Calculated properties

* glassy SiO2-Al2O3-TiO2 (25.4 mol% Al2O3 and 7.5 mol% TiO2, balance SiO2): HSE (remark: a learned potential made the glass) computed E_g (with band tails) 4.34 eV